Compound	Space group	Case	Theory	Seebeck coefficient S at T = 600 K and doping concentration 1e+18 cm⁻³ [μV K⁻¹]	Seebeck coefficient S at T = 600 K and doping concentration 1e+19 cm⁻³ [μV K⁻¹]	Seebeck coefficient S at T = 600 K and doping concentration 1e+20 cm⁻³ [μV K⁻¹]	Seebeck coefficient S at T = 600 K and doping concentration 1e+21 cm⁻³ [μV K⁻¹]
Ag2SnGeS4	Pmn21	n-type carriers	HSE06 with spin–orbit coupling	-669	-472	-285	-133
Ba2InAsS5	Cmc21	free holes	HSE06 with spin–orbit coupling	655	456	259	73